Q: What does PBEsol give for neutral V$_\text{Ru}$ in Mo$_3$Ru in Pm-3n (32-atom simulation cell, Ru-rich chemical potentials)?
A: The E$_f$ is 3.00 eV.

Task: estimate the PBEsol result for Cs3NaLa2Ru2O12 in P-4m2.
Answer: mean density of states in a window of roughly ±0.4 eV centred on E$_F$ 0.504 states/eV per atom and mixing enthalpy with respect to Fm-3m Cs$_2$LaRuO$_6$ and Fm-3m Na$_2$LaRuO$_6$ 0.585 meV per atom

Task: estimate the r²SCAN result for Te$_\text{Ta}$ in Ba$_2$LaTaO$_6$ in R-3 (1 in every 4 substituted) (remark: doubtful).
Answer: net spin magnetic moment per cell 0.926 μB

Q: What does MS-PBEl give for a sheet of HfSeTe in P21/m (1 layer)?
A: The VBM depth below vacuum is 4.81 eV.